At the DFT-r2SCAN level, Cu3Ni4Ge2 in P-3m1 shows a density of states within about 0.2 eV of the Fermi energy of 0.546 states/eV per atom.